- clean Cu(111), (ethylcyclopentadienyl)(pyrrolyl)ruthenium adsorbed on a full inhibitor layer of butanethiol (bound by BuSH → C4H9S* + ½ H2; 6.1 per nm²), less one molecule per cell,, 1.48 nm² cell, gas at 10 Pa: transition-state theory on rev-vdW-DF2//r2SCAN+rVV10 (remark: not checked against measurements; with estimated vibrations) log10 of the equilibrium site occupancy (fraction of sites) by the intact molecule at 250 °C, neglecting reactions -9.7
- amorphous HfO2 with 6.7 OH/nm², reaction O-H* + acetone → O-(acetone·H)*, 1.19 nm² cell, gas at 10 Pa: transition-state theory on HSE06-D3(BJ)//r2SCAN+rVV10 (remark: r2SCAN+rVV10 missed its lab check on sticking probabilities; a lower path may exist; includes a surface proton's move; one patch of a glass that a learned potential made; the product can fall back, so it assumes a further step that takes 1 s; with estimated vibrations) log10 of the net rate per site in s⁻¹ at 150 °C, for this reaction in the absence of competing ones -9.4, log10 of the net rate per site in s⁻¹ at 250 °C, for this reaction in the absence of competing ones -10.6, log10 of the net rate per site in s⁻¹ at 350 °C, for this reaction in the absence of competing ones -11.3, log10 of the net rate per site in s⁻¹ at 450 °C, for this reaction in the absence of competing ones -11.9
- amorphous Al2O3 with 7.2 OH per nm², reaction Mo(CO)6 → Mo(CO)5* + CO at a full inhibitor layer of trimethoxy(phenyl)silane (bound by SiPh(OMe)3 + H* → SiC8H11O2* + CH4O; 1.8 per nm²), 1.11 nm² cell: rev-vdW-DF2//r2SCAN+rVV10 (remark: not checked against measurements; one patch of a glass that a learned potential made; the slab has a lower form) TS energy relative to separated reactants 1.55 eV, activation energy from the adsorbed state 1.99 eV, final-state energy with products adsorbed, relative to reactants at infinite separation 1.56 eV, energy of the separated products relative to the separated reactants 1.06 eV
- native oxide of molybdenum, modeled as amorphous MoO3 with 4.1 OH per nm², reaction O-H* + Ru(tmm)(CO)3 → O-Ru(CO)3(tmm·H)* (Ru(tmm)(CO)3 = tricarbonyl(trimethylenemethane)ruthenium) at a full inhibitor layer of aniline (bound by aniline + OH* → C6H6N* + H2O; 2.7 per nm²), 1.46 nm² cell: optB88-vdW//r2SCAN+rVV10 (remark: not checked against measurements; a surface atom is drawn up, over an unknown barrier; from a constrained structure, not a true saddle; one patch of a glass that a learned potential made) TS energy relative to separated reactants 0.36 eV, activation energy from the adsorbed state 1.39 eV, ΔE‡ shift of the TS level by the inhibitor (inhibited − uninhibited, best site on each) 0.36 eV
- bare Mo(110), H2 adsorbed on a full inhibitor layer of (diethylamino)trimethylsilane (bound by SiMe3(NEt2) → C4H10N* + SiC3H9*; 1.3 per nm²), 1.54 nm² cell: r2SCAN+rVV10 shortest H–Mo distance between the molecule and the surface (H in the molecule, Mo in the surface) 1.87 Å, maximum H-H bond elongation in the molecule upon adsorption 15 %, Bader net charge of the adsorbate -0.14 e
- bare c-TaN(100) (distorted), reaction Ru(dmbd)(CO)3 → Ru(dmbd)(CO)2* + CO* (Ru(dmbd)(CO)3 = tricarbonyl(2,3-dimethylbutadiene)ruthenium), 1.54 nm² cell, gas at 10 Pa: transition-state theory on r2SCAN+rVV10 (remark: this method missed its lab check on sticking probabilities; a lower path may exist; a structure isn't fully relaxed; an unconfirmed saddle; includes a rearrangement of the surface; its electronic state is in doubt; the adsorbed molecule has a nearly broken bond; the ideal slab's distortion is peculiar to this cell; with estimated vibrations) log10 of the prefactor of the reaction from the adsorbed state in s⁻¹ at 250 °C 13.6, common logarithm of the forward reaction rate coefficient (per second, from the adsorbed state) at 250 °C 4.0
- Si0.5Ge0.5(100)(2×1) at 1 ML H coverage (one H on each dimer atom), reaction Ge-H* + SiH3Cl → Ge-Cl* + SiH4, 1.22 nm² cell, gas at 10 Pa: transition-state theory on rev-vdW-DF2//r2SCAN+rVV10 (remark: this method missed its lab check on sticking probabilities; one random arrangement of the alloy) log10 of the net rate per site in s⁻¹ at 150 °C, for this reaction in the absence of competing ones -13.0, log10 of the net rate per site in s⁻¹ at 250 °C, for this reaction in the absence of competing ones -10.3, log10 of the net rate per site in s⁻¹ at 350 °C, for this reaction in the absence of competing ones -8.4, log10 of the net rate per site in s⁻¹ at 450 °C, for this reaction in the absence of competing ones -7.0
- disordered RuO2 layer on Ru(0001), with 3.8 OH per nm² (a model of ruthenium's native oxide) versus methylated amorphous SiO2 (a model of SiOCH), with 2.8 Si-CH3 and 1.4 OH per nm², initial uptake of bis(ethylcyclopentadienyl)ruthenium with no inhibitor, precursor at 10 Pa: transition-state theory on r2SCAN+rVV10 (no better than guessing on published processes) (remark: this method missed its lab check on sticking probabilities; first steps on ideal surfaces, not a film's selectivity; one patch of a glass that a learned potential made; the slab may have a lower form; this approach missed its lab check on selectivity; uptake on SiOCH may be too high; uptake on oxidised Ru is rough) log10 of the uptake rate on oxidised Ru over that on SiOCH at 250 °C 17.6
- clean W(110), reaction Zr(NMe2)4 → Zr(NMe2)3* + NMe2* (Zr(NMe2)4 = tetrakis(dimethylamido)zirconium) at a full inhibitor layer of butanethiol (bound by BuSH → C4H9S* + ½ H2; 6.1 per nm²), 1.48 nm² cell: r2SCAN+rVV10 (remark: not checked against measurements; a surface atom is drawn up, over an unknown barrier; from a constrained structure, not a true saddle) TS energy relative to separated reactants 8.02 eV, activation energy from the adsorbed state 8.49 eV, ΔE‡ shift of the TS level by the inhibitor (inhibited − uninhibited, best site on each) 11.73 eV
- bare Ru(0001), reaction [C4H9S]* + Al(iBu)3 → iBu* + [C4H9S]Al(iBu)2 (Al(iBu)3 = triisobutylaluminium) at a full inhibitor layer of butanethiol (bound by BuSH → C4H9S* + ½ H2; 5.7 per nm²), 1.57 nm² cell, gas at 10 Pa: transition-state theory on optB88-vdW//r2SCAN+rVV10 (remark: not checked against measurements; a surface atom is drawn up, over an unknown barrier; an inhibitor lifts off the surface, over an unknown barrier; from a constrained structure, not a true saddle; the final products' energy is unknown; with estimated vibrations) log10 of the net rate per site in s⁻¹ at 150 °C, for this reaction in the absence of competing ones -50.8, log10 of the net rate per site in s⁻¹ at 250 °C, for this reaction in the absence of competing ones -41.6, log10 of the net rate per site in s⁻¹ at 350 °C, for this reaction in the absence of competing ones -35.3
- Cl-covered α-cristobalite SiO2(101) (Cl coverage 4.9 nm⁻²), reaction MoCl5 → MoCl4(Cl)* + Cl* (in which the surface's Si-Cl bond parts, with what it took from the surface in brackets), 1.63 nm² cell: r2SCAN+rVV10 d(Cl–Si) of the new bond in the product 2.02 Å
- pristine (100) surface of TiN, reaction TiBr4 → TiBr3* + Br* at a full inhibitor layer of butanethiol (bound by BuSH → C4H9S* + ½ H2; 5.6 per nm²), less one molecule per cell,, 1.78 nm² cell, gas at 10 Pa: transition-state theory on rev-vdW-DF2//r2SCAN+rVV10 (remark: not checked against measurements; an unconfirmed saddle; the inhibitors move aside, over an unknown barrier; the reference layer relaxed to a lower form; with estimated vibrations) Arrhenius E_a of the reaction from the adsorbed state at 400 °C 1.17 eV, common logarithm of the forward reaction rate coefficient (per second, from the adsorbed state) at 400 °C 3.3, log10 of the gross forward rate per site in s⁻¹ at 400 °C, not corrected for the reverse reaction -7.4
- bare Pt(111), tetrakis(dimethylamido)hafnium adsorbed on a full inhibitor layer of butylphosphonic acid (bound by BuPO3H2 → PC4H10O3* + ½ H2; 4.8 per nm²), less one molecule per cell,, 1.67 nm² cell: transition-state theory on rev-vdW-DF2//r2SCAN+rVV10 (remark: not checked against measurements; the reference layer relaxed to a lower form; with estimated vibrations) Arrhenius desorption activation energy of the intact molecule at 250 °C 1.21 eV, base-10 logarithm of the rate constant for desorption of the intact molecule in s⁻¹ at 150 °C 8.6, base-10 logarithm of the rate constant for desorption of the intact molecule in s⁻¹ at 250 °C 11.3
- model native oxide of W (amorphous WO3, 4.1 OH per nm²) bearing O-MoOF3* from O-H* + MoOF4 → O-MoOF3* + HF, reaction MoOF3* + H2 → MoHF3(OH)*, 1.46 nm² cell: rev-vdW-DF2//r2SCAN+rVV10 (remark: not checked against measurements; from a constrained structure, not a true saddle; one patch of a glass that a learned potential made; the precursor's own reaction is doubtful) activation energy from the adsorbed state 2.08 eV, TS energy relative to separated reactants 1.91 eV
- native oxide of Co metal (wurtzite CoO(0001) model, 5.7 bridging OH groups per nm²), reaction O-[C4H12NSi]* + Hf(NMe2)4 → O-Hf(NMe2)3* + [C4H12NSi]NMe2 (Hf(NMe2)4 = tetrakis(dimethylamido)hafnium) at a full inhibitor layer of bis(dimethylamino)dimethylsilane (bound by SiMe2(NMe2)2 + H* → SiC4H12N* + C2H7N; 2.8 per nm²), 1.40 nm² cell, gas at 10 Pa: transition-state theory on rev-vdW-DF2//r2SCAN+rVV10 (remark: not checked against measurements; from a constrained structure, not a true saddle; other bonds change too; this method nearly closes the oxide's gap; with estimated vibrations) common logarithm of the forward reaction rate coefficient (per second, from the adsorbed state) at 250 °C -34.9, log10 of the reaction probability per impingement at T = 250 °C -49.6
- clean Co(0001), reaction Hf(NMe2)4 → C8H23HfN4* + H* (by C-H scission; Hf(NMe2)4 = tetrakis(dimethylamido)hafnium) at a full inhibitor layer of butanal (bound by butanal → C4H7O* + ½ H2; 6.1 per nm²), less one molecule per cell,, 1.47 nm² cell: rev-vdW-DF2//r2SCAN+rVV10 (remark: not checked against measurements; a product has no bond to the surface, and might desorb; the inhibitors move aside, over an unknown barrier; the reference layer relaxed to a lower form) final-state energy with products adsorbed, relative to reactants at infinite separation 0.48 eV
- NH2/H-terminated Si(100)-(2×1) (one of each per dimer, all NH2 on the same side of the dimer row), reaction N-H* + MoO2Cl2 → N-MoO2Cl* + HCl, 1.18 nm² cell, gas at 10 Pa: transition-state theory on rev-vdW-DF2//r2SCAN+rVV10 (remark: this method missed its lab check on sticking probabilities) Arrhenius E_a of the reaction from the adsorbed state at 250 °C 0.38 eV, common logarithm of the forward reaction rate coefficient (per second, from the adsorbed state) at 250 °C 9.2, log10 of the reaction probability per impingement at T = 250 °C -1.4
- H-capped germanium (100)-(2×1) surface, one H on each atom of the dimers, reaction HfCl4 → HfCl3* + Cl*, 1.28 nm² cell, gas at 10 Pa: transition-state theory on optB88-vdW//r2SCAN+rVV10 (remark: r2SCAN+rVV10 missed its lab check on sticking probabilities; the product can fall back, so it assumes a further step that takes 1 s; with estimated vibrations) log10 of the net rate per site in s⁻¹ at 150 °C, for this reaction in the absence of competing ones -19.4, log10 of the net rate per site in s⁻¹ at 250 °C, for this reaction in the absence of competing ones -18.3, log10 of the net rate per site in s⁻¹ at 350 °C, for this reaction in the absence of competing ones -17.5, log10 of the net rate per site in s⁻¹ at 450 °C, for this reaction in the absence of competing ones -16.9
- amorphous Si3N4 with 4.3 F and 4.3 NH per nm², reaction N-H* + Ru(EtCp)2 → N-Ru(EtCp)* + EtCpH (Ru(EtCp)2 = bis(ethylcyclopentadienyl)ruthenium), 1.16 nm² cell, gas at 10 Pa: transition-state theory on HSE06-D3(BJ)//r2SCAN+rVV10 (remark: r2SCAN+rVV10 missed its lab check on sticking probabilities; crowded by its periodic images; its edge-sharing tetrahedra may be unusually reactive; one patch of a glass that a learned potential made; the slab has a lower form) Arrhenius E_a of the reaction from the adsorbed state at 250 °C 2.57 eV, common logarithm of the forward reaction rate coefficient (per second, from the adsorbed state) at 250 °C -11.9, log10 of the gross forward rate per site in s⁻¹ at 250 °C, not corrected for the reverse reaction -16.5
- hydrogen-terminated 4H-SiC(0001) surface with one H bonded to each topmost Si, reaction Ru(tmm)(CO)3 → Ru(tmm)(CO)2* + CO (Ru(tmm)(CO)3 = tricarbonyl(trimethylenemethane)ruthenium), 0.98 nm² cell, gas at 10 Pa: transition-state theory on r2SCAN+rVV10 (remark: not checked against measurements; on the hexagonally stacked one of this polytype's two terraces) activation energy from the local Arrhenius slope for gaseous product desorption at 250 °C 0.04 eV, log10 of the prefactor of desorption of the gaseous product in s⁻¹ at 250 °C 13.3, base-10 logarithm of the product desorption rate constant in s⁻¹ at 250 °C 12.9
- hexagonal La2O3(0001) surface with a hydroxyl density of 10.0 OH/nm², bis(ethylcyclopentadienyl)ruthenium adsorbed on a full inhibitor layer of aniline (bound by aniline + OH* → C6H6N* + H2O; 3.3 per nm²), 1.20 nm² cell: r2SCAN+rVV10 (remark: the slab has a lower form; the surface has many forms, and lower ones may exist) smallest adsorbate–inhibitor H–H separation 2.15 Å, h(Ru) of the precursor above the uppermost heavy atom of the unperturbed layer 2.4 Å, Bader net charge of the adsorbate -0.01 e